isolated Fe atom on defective free-standing ML 1T-HfSe₂ (one V_Se, upper Se sublayer), adatom arriving from the upper side, at its relaxed position / r2SCAN+rVV10 (remark: this method missed its lab check) / h above the central plane of the sheet 1.79 Å
transition state of the gas-phase oxygen transfer Ir(C2H4)Cp + N2O → IrO(C2H4)Cp + N2, singlet pathway / ωB97X-D3(BJ) (remark: spin-contaminated) / bond-breaking N···O distance 1.27 Å / N-O Mayer bond order (breaking bond) 1.23 / Ir···O separation in the nascent bond 2.07 Å / Mayer bond order of the forming Ir-O bond 0.44
bare tungsten(110), reaction [C5H7O2]* + HfCp2Me2 → Me* + [C5H7O2]Hf(C5H5)2Me* (HfCp2Me2 = bis(cyclopentadienyl)dimethylhafnium) at a full inhibitor layer of acetylacetone (enol) (bound by Hacac → C5H7O2* + ½ H2; 2.7 per nm²), supercell area of 1.48 nm² / r2SCAN+rVV10 (remark: not checked against measurements) / ΔE_rxn (separated reactants → adsorbed products) 0.12 eV
Pca2₁ Hf₀.₅Zr₀.₅O₂ with 6.25% Ge on the cation sites, (111) thin film under +2% biaxial strain, one quasirandom Hf₁₅Zr₁₅Ge₂O₆₄ supercell / r2SCAN+rVV10 / ⟨Z*⟩ of Ge 4.43 e / ⟨Z*⟩ of Hf 5.25 e / ⟨Z*⟩ of Zr 5.30 e / ⟨Z*⟩ of O -2.61 e
bare ruthenium(0001), reaction Ru(chd)(CO)3 → C9H7O3Ru* + H* (by C-H scission; Ru(chd)(CO)3 = tricarbonyl(1,3-cyclohexadiene)ruthenium) at a full inhibitor layer of (dimethylamino)trimethylsilane (bound by SiMe3(NMe2) → SiC5H14N* + ½ H2; 1.9 per nm²), supercell area of 1.57 nm² / optB88-vdW//r2SCAN+rVV10 (remark: not checked against measurements; the inhibitors move aside, over an unknown barrier) / ΔE_rxn (separated reactants → adsorbed products) -1.89 eV
orthorhombic AlCu₃ (space group Pmmn), Cu–vacancy pair on the Al sublattice, with lattice parameters ordered a < b / r2SCAN + transition-state theory with r2SCAN vibrations (remark: this method missed its lab check on diffusion in compounds; its lowest form is Cu vacancy plus 2 × Cu on Al's site) / base-10 logarithm of the a-axis defect diffusivity in cm²/s at 300 °C -11.4
P substituting for one Ni atom at a depth of 1.7 Å in Ni/Si-terminated NiSi(111), indexed with b < a < c, P off-site after relaxation / RPBE on rescaled rev-vdW-DF2 geometries (remark: the same calculation in rev-vdW-DF2 missed its lab check on pure metals; a host atom moved far off its site; metastable, as the impurity lies over 1 eV lower away from the site) / substitution energy of P for Ni (P referenced to gas-phase PH₃ minus 3/2 H₂, Ni to ferromagnetic bulk Ni) 1.80 eV / segregation energy relative to the equivalent site 4.0 Å below the surface (negative if this site is favored) -0.85 eV
amorphous indium gallium zinc oxide with an atomic ratio of In:Ga:Zn = 1:3:2, Ga atom (bonded to 4 O; 2.64 Å from the defect) at interstitial H (charge -1; as a hydroxyl; nearest metals Ga at 2.5 Å, Zn at 2.5 Å, Ga at 2.6 Å, In at 3.0 Å and Zn at 3.4 Å) / r²SCAN (remark: such values missed their lab check; a learned potential made the glass; metals trap two of the electrons, and in HSE06 such forms are almost never as stable as charge +1; the sign means little, as η is near 1) / NQCC C_Q for Ga-71 -10.0 MHz / asymmetry parameter η of the electric field gradient tensor 0.90
amorphous indium gallium zinc oxide with an atomic ratio of In:Ga:Zn = 1:1:4, O atom (bonded to 1 In, 1 Ga and 2 Zn; 3.60 Å from the defect) at interstitial H (charge +1; as a hydroxyl; nearest metals Zn at 2.5 Å, Zn at 2.5 Å, Zn at 2.6 Å, Zn at 2.7 Å and Ga at 3.2 Å) / HSE06 on r2SCAN geometries (remark: such values missed their lab check; a learned potential made the glass) / ¹⁷O quadrupolar coupling constant C_Q 3.57 MHz
amorphous SiO2 with 4.1 OH per nm², reaction [C11H19O2]* + Ru(EtCp)2 → EtCp* + [C11H19O2]Ru(EtCp)* (Ru(EtCp)2 = bis(ethylcyclopentadienyl)ruthenium) at a full inhibitor layer of 2,2,6,6-tetramethyl-3,5-heptanedione (enol) (bound by Hthd + OH* → C11H19O2* + H2O; 1.4 per nm²), less one molecule per cell,, 1.45 nm² cell, gas at 10 Pa / transition-state theory on rev-vdW-DF2//r2SCAN+rVV10 (remark: not checked against measurements; from a constrained structure, not a true saddle; one patch of a glass that a learned potential made; the final products' energy is unknown; the slab has a lower form; with estimated vibrations) / log10 of the net rate per site in s⁻¹ at 150 °C, for this reaction in the absence of competing ones -66.5 / log10 of the net rate per site in s⁻¹ at 250 °C, for this reaction in the absence of competing ones -54.0 / log10 of the net rate per site in s⁻¹ at 350 °C, for this reaction in the absence of competing ones -45.5
an extra Bi atom in organosilicate glass (SiCOH) with CH2 as a quarter of its bridges, charge -1, Fermi level at mid-gap, mean over cells' lowest sites / HSE06 on r2SCAN geometries (remark: not checked against measurements; the glass is a bond-switching model) / E_sol (ref. free Bi atom) 1.82 eV
isolated neutral Fe–Co diatomic system, head-on impact, CM-frame energies, lowest electronic state obtained / scalar-relativistic Hartree-Fock (remark: not checked against measurements) / r_min(E = 3000 eV) 0.3651 Å
bcc Mo Σ9(114)[11̄0] STGB (interstitial C at the boundary), one C per 0.21 nm² of grain boundary, 0 K tensile test along the boundary normal without Poisson contraction, 36-site bicrystal, smallest width 4.5 Å, boundary separation 14 Å, strain referenced to the pristine bicrystal length, tensile positive / RPBE / tensile stress at 0% strain -4.2 GPa / tensile stress at 3% strain 7.1 GPa / tensile stress at 6% strain 16.1 GPa / tensile stress at 9% strain 23.0 GPa / tensile stress at 12% strain 28.1 GPa / tensile stress at 15% strain 31.7 GPa
orthorhombic ordered Hf₀.₅Zr₀.₅O₂ (space group Cmmm), interstitial Zn / r2SCAN with HSE06 band edges + a polaron self-interaction correction (remark: a lower state may be missing; such peaks were too low in GaN) / emission maximum assuming radiative hole capture by a center of charge +1 3.78 eV
bare Cu(111), reaction C4H10O3P* + H2 → BuPO3H2 + H* at a full inhibitor layer of butylphosphonic acid (bound by BuPO3H2 → PC4H10O3* + ½ H2; 5.4 per nm²), 1.48 nm² cell, gas at 10 Pa / transition-state theory on optB88-vdW//r2SCAN+rVV10 (remark: r2SCAN+rVV10 missed its lab check on layers' densities and losses; includes a rearrangement of the surface; other bonds change too; the saddle may be that of another motion; the top comes before the co-reactant splits) / log10 of the net rate per site in s⁻¹ at 150 °C, for this reaction in the absence of competing ones -10.3 / log10 of the net rate per site in s⁻¹ at 250 °C, for this reaction in the absence of competing ones -7.5 / log10 of the net rate per site in s⁻¹ at 350 °C, for this reaction in the absence of competing ones -5.8 / log10 of the net rate per site in s⁻¹ at 450 °C, for this reaction in the absence of competing ones -4.5
gas-phase dissociative electron attachment e⁻ + GaF3(PMe3) → GaF2(PMe3)⁻ (as loosely held pieces) + F / B2GP-PLYP-D3(BJ)//ωB97X-D3(BJ) (remark: not checked against measurements) / thermodynamic energy threshold E_thr at 0 K 3.71 eV
cubic cadmium telluride (space group F4̄3m), APB on (110), laterally shifted from the ideal geometry, n = 10×10²⁰ cm⁻³ / HSE06 on r2SCAN geometries (remark: not checked against measurements; the cell has little or no gap) / fault energy per unit area 639 mJ/m²
low-density non-crystalline InGaZnO₄ (mass density 5.24 g/cm³), O atom (bonded to 3 Zn at 1.87 to 1.92 Å), undefected host, quenched structure no. 8 / HSE06 on r2SCAN geometries (remark: such values missed their lab check; a learned potential made the glass) / ¹⁷O quadrupolar coupling constant C_Q 3.08 MHz
gas-phase reaction AsPh3 → AsPh2 + Ph / PBE0-D3(BJ) (remark: not checked against measurements) / BDE at 298 K 299.4 kJ/mol / reaction entropy at 298 K and 1 bar 201 J/(mol K)
B20 ruthenium monosilicide, interstitial O / HSE / shortest O–Si separation, defect charge 0 1.71 Å
gallium zinc oxide (amorphous, 5 Ga per 1 Zn), Ga atom (with a share of the trapped electrons; neighbours O at 1.95, 1.97, 1.99 and 2.17 Å; nearest metal Ga at 2.48 Å; 2.61 Å from the defect) at interstitial H (charge -1; as a hydroxyl; nearest metals Ga at 2.3 Å, Zn at 2.4 Å, Ga at 2.5 Å, Ga at 2.6 Å and Ga at 2.7 Å) / LAK ΔSCF on r2SCAN geometries (remark: not checked against measurements; a learned potential made the glass; metals trap two of the electrons, and in HSE06 such forms are almost never as stable as charge +1; includes a lasting rearrangement of the glass; without the cell's charged background, about 0.2 eV higher per unit of positive charge) / ΔBE(Ga 2p) relative to the Ga mean in the defect-free film 0.08 eV
CH₃NC(CH₃)NCH₂* on Al/Co-terminated CoAl(110) / detailed balance with unit sticking on rev-vdW-DF2 (remark: this method missed its lab check on binding energies) / log10 of the desorption rate constant in s⁻¹ at 200 °C -11.2 / log10 of the desorption rate constant in s⁻¹ at 300 °C -5.7 / log10 of the desorption rate constant in s⁻¹ at 400 °C -1.8
rutile tin dioxide, Ga–F complex (Ga_{Sn}–F_{O}), charge 0, atom: Ga with 5 O at 1.91 to 2.00 Å and 1 F at 2.29 Å, part of the defect / HSE06 ΔSCF on r2SCAN geometries (remark: such values missed their lab check, which had only other elements) / Ga 2p core-level shift with respect to Ga_Sn in the -1 charge state 0.72 eV
cubic ruthenium aluminide (space group Pm3̄m), under [100] uniaxial tensile stress / r²SCAN / volumetric strain at a tensile strain of 1% 0.4 % / volumetric strain at a tensile strain of 2.5% 0.9 % / volumetric strain at a tensile strain of 5% 1.9 % / volumetric strain at a tensile strain of 7.5% 2.9 % / volumetric strain at a tensile strain of 10% 4.0 % / volumetric strain at a tensile strain of 12.5% 5.0 %